crystal  space group  functional  result
chalcopyrite ZnSiAs₂  -  the study of doping limits (r²SCAN, against HSE06's band edges)  p-type dopability limit above the valence band edge -0.37 eV; EC − EF at the n-type doping limit 0.43 eV
CaGaSnN₃  Cc, no. 9  the study of doping limits (r²SCAN, against HSE06's band edges)  p-type dopability limit above the valence band edge 1.38 eV; EC − EF at the n-type doping limit 0.40 eV; lower of the n-type and p-type doping limits 0.40 eV
MgAl₄SiAs₆  P-42₁m, no. 113  the study of doping limits (r²SCAN, against HSE06's band edges)  p-type dopability limit above the valence band edge 0.79 eV; EC − EF at the n-type doping limit 0.60 eV; lower of the n-type and p-type doping limits 0.60 eV
TlInTeO6  P321  the study of doping limits (r²SCAN, against HSE06's band edges)  p-type dopability limit above the valence band edge 1.57 eV; EC − EF at the n-type doping limit -1.54 eV